At the r2SCAN+rVV10 level, orthorhombic Sc5As4Te (space group Immm) shows a bulk modulus of 89 GPa.

At the DFT-HSE06 level, trigonal Pb2GeTeSe2 (space group P3m1) shows a calculated least direct gap of 0.88 eV.

At the DFT-r2SCAN level, orthorhombic NbNiAs (space group Pnma) shows a net magnetic moment of 0.0 μB/atom.

According to DFT-r2SCAN, Hf3ZrBN3 (space group Pm-3m) has a volume of 12 Å³/atom.